Calculations on substitutional Ru on the Ga site in luzonite-type AlGa3As4 (alloy with an ordered atomic arrangement) with DD-RSH-CAM (remark: less sure for a partly filled d or f shell) yield an ε(1+/0) − Ev of 0.71 eV, an Ec − ε(1+/0) of 1.18 eV, an ε(0/1-) − Ev of 1.11 eV, an Ec − ε(0/1-) of 0.78 eV, an ε(1-/2-) − Ev of 1.55 eV and an Ec − ε(1-/2-) of 0.35 eV.

Calculations on substitutional Hf on the Al site in cubic AlGa7As8 (space group F-43m) (alloy with an ordered atomic arrangement) with r²SCAN with HSE06 band edges (remark: spin-orbit coupling matters here, and is left out; less sure for a partly filled d or f shell; this method missed its lab check) yield an ε(1+/0) − Ev of 1.32 eV and an Ec − ε(1+/0) of 0.17 eV.